Computed values

Crystal  Case  Theory  Remark  ¹¹¹Cd principal hyperfine coupling of smallest magnitude [MHz]  Intermediate-magnitude principal value of the ¹¹¹Cd hyperfine tensor [MHz]  Cadmium-111 principal hyperfine constant largest in magnitude [MHz]
4H-silicon carbide  Cd-on-Si substitution (Cd_Si), 4H polytype, charge -1, spin 1/2, on the hexagonal site of Si, about C1 symmetry, nucleus: Cd with 4 C at 2.13 to 2.22 Å, part of the defect, 2.22 Å from the atom with the most spin  HSE06  the isotropic part lacks core polarization  130  354  372